{"compound": "InSn5Te4", "space_group": "I4/mmm", "method": "DFT-r2SCAN", "theoretical band gap [eV]": 0.00}
{"compound": "SiC(01-12)", "space_group": "P-3m1, #164", "method": "DFT-r2SCAN", "specific surface energy [J/m²]": 3.36, "observed": "SiC (hexagonal, P63mc): mean surface energy = 3 J/m²"}
{"compound": "Y2InBi3(01-12)", "space_group": "P-3m1, #164", "method": "DFT-r2SCAN", "specific surface energy [J/m²]": 0.37}
{"compound": "Os4AlSi3", "space_group": "P4/mmm", "system": "(001) surface", "method": "DFT-PBEsol", "specific surface energy [J/m²]": 2.38}
{"compound": "YAlS3", "space_group": "Pnma, #62", "method": "r2SCAN+rVV10", "formation enthalpy [eV per atom]": -1.83}
{"compound": "MgBe2N2(01-11)", "space_group": "P-3m1, #164", "method": "DFT-r2SCAN", "specific surface energy [J/m²]": 1.22}
{"compound": "Sr2Nd4Y2Bi4O6Te", "space_group": "I4/mmm", "method": "DFT-r2SCAN", "ρ [g/cm3]": 7.15}
{"compound": "NiPd4O5", "space_group": "P4_2/m, #84", "system": "temperature: 300", "method": "Boltzmann equation in the hybrid HSE06", "phonon ⟨Γ/ω⟩ at 300 K (HSE06, BTE) [%]": 0.41, "off-diagonal fraction κ_OD/κ_L at 300 K from phonon Boltzmann transport at the HSE06 level [%]": 0.49}